DFT results

r2SCAN+rVV10 gives a substrate-free Hf0.5Zr0.5O2 film with a thickness of 8 cation layers, cut parallel to the (011) plane of the polar Pca21 crystal (polar c axis, alternating Hf and Zr planes, under +1.5% biaxial strain, clean surfaces) (remark: this method missed its lab check; it may have no barrier to the lower form; only metastable) an interlayer relaxation between cation layers 7 and 8 relative to the bulk (numbered from the positive polar surface) of -18.3 %.